Simulation summary

formula & functional & largest interstitial void radius, measured to the nearest nucleus [Å] \\
\hline
Σ65 (810)[001] symmetric tilt grain boundary in fcc Rh & r2SCAN & 2.33 \\